First-principles data

[r2SCAN+rVV10] La2O2Te (101)/MgTe2 (110): work per unit area to separate the interface into two free surfaces = 0.74 J/m^2, shortest film–substrate distance = 2.80 Å, interfacial dipole = -2.06 eV